Simulation summary

r2SCAN predicts that Si2PN3 [P21] has an orientationally averaged effective hole mass (harmonic average) of 0.789 m_e and a 50th-percentile optical transition energy of 6.758 eV.